Calculated properties

Formula, Space group, Case, Method, Remark, Work function Φ [eV], lab value
InCu₃O₂, "R3̄m, #166", "(0001) surface, thickness t = 9.8 Å", GGA-PBE, -, 4.55, -
NiCu, "C2/m, #12", "(100) surface, thickness t = 12.1 Å", GGA-PBEsol, -, 5.16, -
ScHf5, P-62m, "(10-10) surface, 9.5 Å film", r²SCAN, -, 3.25, -
VCrH, Cm, "(010) surface, 5.8 Å film", GGA-PBE, doubtful, 3.83, -
ThAl₂, "P6/mmm, #191", "(112̄0) surface, thickness t = 4.4 Å", GGA-PBEsol, -, 4.09, -
SiC, "P3m1, #156", "(112̄0) surface, thickness t = 4.6 Å", GGA-PBE, -, 4.83, "SiC (phase not stated): work function 3.5 eV (apparent (Richardson) work function, thermionic emission)"
ordered InP₀.₅Sb₀.₅, "R3̄m, #166", "(112̄0) surface, thickness t = 4.0 Å", GGA-PBE, -, 4.60, -
TiVSi₂, "Immm, #71", "(100) surface, thickness t = 6.8 Å", RPBE, -, 3.88, -
Cu3Au-type PdAu₃, -, "(111) surface, thickness t = 9.3 Å", LDA, -, 5.65, -
TiMoSi₄, "F222, #22", "(110) surface, thickness t = 4.1 Å", GGA-PBE, -, 4.11, -
RuFe, "Pm3̄m, #221", "(110) surface, thickness t = 10.5 Å", GGA-PBEsol, -, 4.95, -
Ca2Sn, Pnma, "(001) surface, 9.6 Å film", rev-vdW-DF2, -, 3.23, -
ordered Zr₀.₅Ti₀.₅Si₂, "Pmmn, #59", "(010) surface, thickness t = 3.6 Å", GGA-PBEsol, -, 4.03, -
Ti₂Te₂P, -, 2D sheet, GGA-PBEsol, -, 5.00, -
ZrTiN, "Cmmm, #65", "(100) surface, thickness t = 6.9 Å", GGA-PBEsol, -, 3.64, -
AuPdZn₂, "Fm3̄m, #225", "(110) surface, thickness t = 6.6 Å", LDA, -, 4.73, -